Simulation summary

PBE+D3 gives neutral gallium on the indium site in InGa3Te2Se2 (#156) (pure-element reservoirs, 32-atom supercell) (remark: doubtful: it includes the strain energy of another functional's geometry) a formation energy of -0.31 eV.

GGA-PBEsol gives the (11-20) surface plane of MoGeC2 (#156) (thickness t = 6.4 Å) a surface energy of 2.00 J/m2.

vdW-DF-cx gives the (11-20) surface plane of MgS2 (#166) (thickness t = 7.9 Å) an ionization potential of 5.14 eV.

GGA-PBEsol predicts that a 2D sheet of InGaS2 (remark: doubtful) has an electron affinity of 4.50 eV.

rev-vdW-DF2 gives the (010) surface plane of ScInN2 (#59) (thickness t = 6.9 Å) (remark: doubtful: it includes the strain energy of another functional's geometry) a surface energy of 1.13 J/m2.

BLYP predicts that SnGeSi18 (#8) (remark: doubtful: it includes the strain energy of another functional's geometry) has a formation energy of 0.08 eV/atom.

PBEsol+D3(BJ) predicts that a slab cut parallel to the (110) plane of SiO2 (ca. 12 Å thick) has a theoretical band gap of 3.97 eV.

GGA-PBEsol predicts that a neutral molybdenum vacancy defect (site 1 of 2) in MoN (#194) (32-site supercell, μ_Mo at the Mo-rich limit) has a formation energy of 1.52 eV.

MACE-MPA-0 (machine-learned potential) predicts that the (100) surface plane of VCo2NiSi2 (#31) (thickness t = 3.6 Å) has a surface energy of 2.18 J/m2.

rev-vdW-DF2 gives a 2D sheet of PtTe (#166) (1 layer thick) a density of states within about 0.2 eV of the Fermi level of 0.596 states/eV per atom.

rSCAN predicts that CsKF2 (#123) (remark: doubtful) has a hole mass (harmonic mean over directions) of 1.561 m_e.

r²SCAN gives a neutral iron vacancy defect in tetragonal Zr2Fe (24-site supercell, μ_Zr at the Zr-rich limit) a formation energy of 1.25 eV.